At the ωB97X-D3(BJ) level, the transition state of the gas-phase protolysis NiH(tmeda)Cl + H2 → NiH2(tmeda) + HCl (singlet path; tmeda: tetramethylethylenediamine) shows an incipient H–Cl bond distance of 1.56 Å and a Mayer bond order of the forming H-Cl bond of 0.49.
At the RPBE on r2SCAN geometries level, Tiᵢ in Ni₃Si (trinickel silicide) [Pm-3m, No. 221] (remark: not checked against measurements; it pushes an atom of Ni off its site) shows a solution energy of Ti relative to bulk Ti of 2.63 eV.
According to r2SCAN+rVV10, the reaction Cu* + 2 Cl* + 2 Htfac(g) → Cu vacancy + Cu(tfac)2(g) + 2 HCl(g) (tfac = trifluoroacetylacetonate) at a top Cu atom (originally bonded to 4 Cl) on (001) CuCl₂ (A = 1.67 nm² per surface cell) (remark: this method missed its lab check on which materials etch; a lower magnetic state may exist) has an overall reaction energy, normalised to the number of atoms removed of 3.02 eV.
According to PBEsol on HSE06 geometries, the (In_Hf + Ta_Hf) complex in monoclinic hafnia [P2₁/c, No. 14] (charge +1, spin 1/2, about C1 symmetry, nucleus: O with 3 Hf at 2.03 to 2.16 Å, 2.74 Å from the atom with the most spin) has a ¹⁷O isotropic hyperfine coupling constant of -5.32 MHz, a ¹⁷O anisotropic hfi parameter (A∥ − a)/2 of -13.8 MHz, a ¹⁷O nuclear quadrupole coupling e²Qq/h of -1.44 MHz and a Voronoi spin population of the atom of 0.089 electrons.
At the LAK ΔSCF on r2SCAN geometries level, an O atom (neighbours Ga at 1.85 Å (which has 4 O), Zn at 2.07 Å (5 O), In at 2.09 Å (5 O); 2.43 Å from the defect) at an O vacancy (charge +2; the missing O was bonded to 1 In and 2 Ga; nearest metals Ga at 2.4 Å, In at 2.5 Å, Ga at 2.5 Å, Zn at 2.9 Å and Zn at 3.3 Å) in amorphous indium gallium zinc oxide with an atomic ratio of In:Ga:Zn = 1:3:2 (remark: not checked against measurements; a learned potential made the glass; without the cell's charged background, about 0.2 eV higher per unit of positive charge) shows a core-electron binding energy shift ΔCEBE of O 1s from the O mean in the defect-free film of -0.04 eV.
At the PBEsol on HSE06 geometries level, the (Sc_Zr + Ta_Zr) complex in m-zirconium dioxide (charge -1, spin 1/2, about C1 symmetry, nucleus: Zr with 7 O at 2.06 to 2.26 Å, 3.47 Å from the atom with the most spin) (remark: hardly checked against measurements for such a metal; the isotropic part is numerically unsure by about 3 MHz; the isotropic part lacks core polarization) shows a ⁹¹Zr Fermi contact term A_iso of -7.86 MHz.
At the HSE06 + one-dimensional multiphonon theory level, Zn on Si's site next to interstitial F in diamond cubic Si [Fd-3m] (net spin 1 μB at charge 0 and 0 μB at charge -1) (remark: from an extrapolated curve; other routes probably dominate; such values missed their lab check badly, and real capture can be far faster) shows a hole capture cross-section σ_p at 150 K via direct multiphonon emission, defect charge q = -1 before capture of 7.6e-16 cm², a hole capture cross-section σ_p at 450 K via direct multiphonon emission, defect charge q = -1 before capture of 5.7e-15 cm², a direct multiphonon hole capture coefficient at 300 K for the defect in charge state -1 of 3.9e-08 cm³/s and a thermal activation energy of σ_p near 300 K, hole capture by the defect in charge state -1 of 0.05 eV.
According to r2SCAN on HSE06 geometries, Ge on Al's site next to interstitial H in wurtzite AlN [P63mc] (charge +1, spin 1/2, about Cs symmetry) (remark: this charge is never the stable one) has a summed spin population Σρ(Al) of 0.07 electrons, a summed spin population Σρ(Ge) of 0.00 electrons, a summed spin population Σρ(H) of 0.53 electrons and a summed spin population Σρ(N) of 0.40 electrons.
According to r2SCAN, Be on B's site next to C on N's site in BN [F-43m] (charge -1, C3v symmetry, atom: the defect's Be, with 3 N and 1 C as neighbours) has a single-atom spring constant k_max along the stiffest direction with all other atoms clamped of 23.7 eV/Å², an on-site force constant along the intermediate principal axis (all other atoms fixed) of 23.2 eV/Å² and a lowest eigenvalue of the single-atom Hessian (all other atoms frozen) of 16.1 eV/Å².
At the HSE06-D3(BJ) level, the band of the scissor of NH2 bonded to Si (2 modes per cell) at the reacting site before the step N-H* + SiMe3(NMe2) → N-SiMe3* + HNMe2 on β-Si₃N₄(10-10) with 4.5 NH₂/nm² and 4.5 NH/nm² (A_cell = 1.3 nm²) (remark: such values missed their lab check in r2SCAN+rVV10) shows an intensity-weighted band centre (harmonic) of 1593 cm^-1.
According to harmonic transition-state theory on rev-vdW-DF2, the reaction Ru(PhEt)* → Ru(cyclo[C(CH2CH2)CHCHCHCHCH])* + H* on Ru(10-15) (PhEt: ethylbenzene) (remark: this method missed its lab check on barriers; an adsorbate's ring lies on the surface, and has nearly left its metal) has a log10(k_1/s⁻¹), forward step, T = 200 °C of 9.3, a log10(k_1/s⁻¹), forward step, T = 300 °C of 9.9 and a log10(k_1/s⁻¹), forward step, T = 400 °C of 10.3.
According to HSE06 on r2SCAN+rVV10 geometries, zincblende Al₀.₇₅Sc₀.₂₅N with 4.17% of the cations replaced by Ca and 4.17% of the anions by O (no applied stress, one SQS realization with cell contents Al₃₄Sc₁₂Ca₂N₄₆O₂) (remark: not checked against measurements) has a ΔE vs. wurtzite (B4) of 120.4 meV per formula unit.
According to PBEsol, grain-boundary diffusion of Te along the Σ11 (113)[1-10] symmetric tilt boundary of fcc Rh (remark: the same calculation in r2SCAN missed its lab check) has a migration barrier of the Te_Rh–V_Rh complex in the [1-10] direction of 1.35 eV and a migration barrier of the Te_Rh–V_Rh complex in the [33-2] direction of 2.28 eV.
According to B3LYP-D4/C-PCM, HF₂⁻-induced Si–N bond scission at the SiF₂-NH unit of the silicon nitride model ring SiF₂NH(SiH₂NH)₃ in water (associative pathway, 3 additional explicit waters, etchant concentration 1 mol/L) (remark: this method missed its lab check; ωB97M-V's Si-N barriers are far below those from measured etch rates) has a ΔG at 25 °C from the lower to the upper of the two points defining the ωB97M-V barrier of 42.2 kJ mol⁻¹.
At the HSE06 level, C replacing Ga near the interface of Si₃N₄ on the polar GaN surfaces (0.5 Å from the Si₃N₄/Ga-face GaN(0001) interface (interface 1), on the GaN side) (remark: one site in one model; shallow levels aren't counted; includes a wider rearrangement of the stack) shows a thermodynamically stable charge state for E_F at the GaN valence band maximum of 1 e and a q(E_F = E_CBM), GaN of -1 e.
According to r2SCAN, a Zn atom (bonded to 5 O at 1.99 to 2.21 Å) in amorphous In-Zn-O with In:Zn = 1:5 (pristine, quenched model 5) (remark: such values missed their lab check; a learned potential made the glass) has a ⁶⁷Zn C_Q of 13.5 MHz and a η_Q of 0.32.
At the r2SCAN level, B at the Σ13 (320)[001] symmetric tilt grain boundary in fcc Cu (interstitial, 4.34 solute atoms per nm²) shows a shortest B–Cu interatomic distance of 2.08 Å, a Bader charge of the B solute of -0.35 e and a dilation normal to the GB plane relative to the clean GB of 0.15 Å.
At the r2SCAN level, N trapped at a vacancy of Hf in HfB2 [P6/mmm] (N next to 2 B, including the vacancy's formation, N taken from NH3 with release of H2, removed Hf referred to the pure element) (remark: not checked against measurements) shows a heat of solution without zero-point correction of 8.34 eV and a solution energy E_sol including zero-point energy of 7.92 eV.
According to r2SCAN, Cd on Ga's site next to Cd on Ga's site in wurtzite GaN [P63mc] (net spin 1 μB at charge -1 and 0 μB at charge -2) (remark: the pair isn't bound at some charges; such values missed their lab check) has a PL FWHM (0 K, electron capture, initial charge -1) of 0.33 eV and an emission bandwidth at 0 K for hole capture by a center of charge -2 of 0.30 eV.
According to rev-vdW-DF2, the band of the symmetric Mo-O stretch of O bonded to In and Mo (one mode per cell) at the reacting site after the step O-H* + MoO2Cl2 → O-MoO2Cl* + HCl on hydroxylated bixbyite In2O3(111), with 3.4 bridging OH per nm² (1.8 nm² cell) (remark: such values missed their lab check in r2SCAN+rVV10; the product may have lower forms) has a harmonic frequency of 934 cm^-1.
According to G0W0@ωB97X-D3(BJ)//ωB97X-D3(BJ), gaseous VHEt3 (name: triethylhydridovanadium) (remark: not checked against measurements) has a binding energy of occupied level 1 counted down from the HOMO, degenerate levels counted once of 7.8 eV, a binding energy of occupied level 2 counted down from the HOMO, degenerate levels counted once of 9.1 eV, a binding energy of occupied level 3 counted down from the HOMO, degenerate levels counted once of 9.2 eV, a binding energy of occupied level 4 counted down from the HOMO, degenerate levels counted once of 9.4 eV, a binding energy of occupied level 5 counted down from the HOMO, degenerate levels counted once of 9.4 eV and a binding energy of occupied level 6 counted down from the HOMO, degenerate levels counted once of 9.5 eV.
According to RPBE//rev-vdW-DF2, SiH₃SiH₂ adsorption on the Ru/Si-terminated CsCl-type RuSi(110) surface bearing 12.3 O per nm² (lateral cell area: 0.97 nm²) (remark: the same calculation in rev-vdW-DF2 missed its lab check on clean surfaces; the surface itself rearranges; the layer rearranges into a lower form than its reference; the search may have missed a lower arrangement of the layer; may include a further rebuilding of the surface) has a ΔE_f [SiH₄(g)/H₂(g) reference] of 0.84 eV.
According to optB86b-vdW, a WS₂ multilayer with 3 layers ordered AbA, CaC, AbA from bottom to top (atomic planes listed from the bottom, A/B/C for anions and a/b/c for cations) (remark: not checked against measurements; this method probably binds layers somewhat too strongly) has an interlayer binding energy per interface of 24.98 meV Å⁻².
According to r2SCAN, Si diffusion along the Σ13 (431)[-111] symmetric tilt grain boundary in bcc Mo (remark: this method missed its lab check) has an activation energy for diffusion along [-111] (including any defect formation energy) of 1.80 eV, an activation energy for diffusion along [2-57] (including any defect formation energy) of 3.04 eV, an activation energy difference relative to bulk diffusion, along the easiest direction of -2.44 eV and an effective boundary activation energy with segregation, Q_gb + E_seg, minus the bulk activation energy (lowest-Q direction) of -3.20 eV.
According to ωB97M-V/SMD//B3LYP-D4, Si–N bond cleavage in water of the SiON model cluster Si(OSiH₃)₃–NHSiH₃ by HF with added H₃PO₄ (associative reaction path, 1 M etchant as a preformed complex, 3 added explicit waters) (remark: this method missed its lab check) has a ΔG of the reactant complex vs. separated reactants (25 °C) of 30.5 kJ mol⁻¹, a ΔG_TS1 vs. isolated reactants (Si–F bond making plus 2 H transfers, T = 25 °C) of 55.8 kJ mol⁻¹, a ΔG_IM relative to the sum of the isolated reactants (adduct intermediate, T = 25 °C) of 3.1 kJ mol⁻¹, a relative free energy of TS2 at 25 °C (Si-N cleavage, separated reactants taken as zero) of 14.3 kJ mol⁻¹ and a product-complex free energy at 25 °C, referenced to the free reactants of -26.1 kJ mol⁻¹.
According to HSE06-D3(BJ)//r2SCAN+rVV10 with a ωB97M-V cluster correction, the reaction SiH3Cl(g) → SiH2Cl* + H* (dissociative adsorption; SiH2Cl goes to the Ge atom and H to the Sn atom) at the two atoms of one dimer (bare Ge and bare Sn) on otherwise H-covered Ge(001)-2×1 (2.56 nm² cell) (remark: r2SCAN+rVV10 missed its lab check on barriers) has an activation energy with respect to the adsorbed reactant of 1.14 eV, a TS energy vs. separated reactants of 0.54 eV, an activation energy for the back reaction of 2.06 eV and an energetic span of the reaction path (largest rise from any state to a later one) of 1.14 eV.
According to TASK on r2SCAN geometries, CdTe (space group F-43m) doped with 9.0×10²⁰ cm⁻³ Br occupying 6.25% of the Te sublattice (neutral dopant repeated periodically, cell clamped at the dopant-free r2SCAN+rVV10 lattice, SO coupling ignored) (remark: the same calculation in HSE06 missed its lab check; the sampled k-points may miss some valleys) has an optical bandgap increase of the undoped host with as many excess electrons in a homogeneous neutralizing background of 1.104 eV, an optical effective mass of the undoped host with the same number of electrons added in a jellium background of 0.416 mₑ and a Drude plasma frequency of the pristine host with the same electron concentration and a uniform compensating background of 1.73 eV.
According to HSE06 on r2SCAN+rVV10 geometries, antipolar o-ZrO₂ (Pbca) with 6.25% Ga cation substitution compensated by 1.56% vacancies on the O sublattice (film constrained in plane to the (001) net of the polar phase, biaxially strained by +3%, own lowest-energy orientation, alloy modeled by one Zr₃₀Ga₂O₆₃ SQS) (remark: not checked against measurements; the polar phase is strongly distorted) has an energy of the highest filled state with respect to the polar Pca2_1 film's, with the anions as the alignment reference of 0.03 eV and a conduction band minimum relative to that of the polar Pca21 film (aligned at the anions) of 0.15 eV.
At the HSE06 ΔSCF on r2SCAN+rVV10 geometries level, a surface Ti atom (bonded to 6 O; 1.5 Å below the adsorbate-free surface's top heavy atom; one of 2 alike) beside intact adsorbed HfBr4 on anatase TiO₂(001) hydroxylated to 4.7 terminal OH groups/nm² (at a coverage of 0.78/nm²) (remark: its lab check passed, but had no case like this; the real surface's full reconstruction is left out; its calibration, in a metal, may not carry over; less sure, as electrons probably drifted into a level that the hole pulls down; less sure for a transition metal in a compound) shows an E_B(Ti 2p3/2) (adsorbate-free surface E_vac = 0, calibrated to one experimental line) of 463.44 eV.
At the HSE06 on r2SCAN geometries level, a Ga atom (bonded to 4 O; 3.37 Å from the defect) at interstitial H (charge +1; as a hydroxyl; nearest metals Ga at 2.3 Å, Ga at 2.4 Å, Ga at 2.5 Å, Ga at 2.6 Å and Ga at 3.4 Å) in amorphous Ga-Zn-O with Ga:Zn = 5:1 (remark: such values missed their lab check; a learned potential made the glass; includes a lasting rearrangement of the glass) shows a ⁷¹Ga C_Q of 20.6 MHz.
According to HSE06 ΔSCF, a Ga atom (bonded to 3 N at 1.86 to 1.87 Å; 2.4 Å from the defect's centre; 6.0 Å into the Al0.25Ga0.75N from the interface at the N face (000-1) of GaN) at an N vacancy (charge +3; 6.1 Å into the Al0.25Ga0.75N from the interface at the Ga face (0001) of GaN) in a stack of Al₀.₂₅Ga₀.₇₅N coherently grown on (0001)-oriented GaN (remark: atoms' shifts narrowly missed their lab check; one small model of the interface; the alloy is an ordered stand-in) has a Ga 2p core-level shift (CLS) referenced to the same atom in the defect-free cell of 1.94 eV.
According to HSE06, the (V_C + Hᵢ) complex in 4H-silicon carbide (at the k site of C, total magnetic moment 1 μ_B for q = 0 and 0 μ_B for q = -1) (remark: such energies were too low in their lab check) has a photon energy of vertical emission on electron capture at charge 0, if radiative of 0.12 eV, an optical ionization energy (vertical) for electron detrapping from charge -1 of 0.99 eV, a vertical photoluminescence energy for hole capture at charge -1 of 2.15 eV and a vertical photoionization energy for hole emission from charge state 0 of 3.02 eV.